First-principles data

At the r²SCAN+rVV10 level, CsEuVS4 [P21/m] shows a formation energy from the elements of -1.6 eV per atom.

According to r²SCAN+rVV10, K2ZnSnTe4 [I-42m] has an electron density-of-states effective mass of 0.31 m₀, a NC (300 K) of 4.3e+18 cm^-3, an energy of the next conduction band above the lowest one of 2.41 eV, a hole eff. mass of 0.68 m₀, a hole DOS mass mdh of 1.9 m₀ and a hole effective density of states (Nv) at 300 K of 6.8e+19 cm^-3.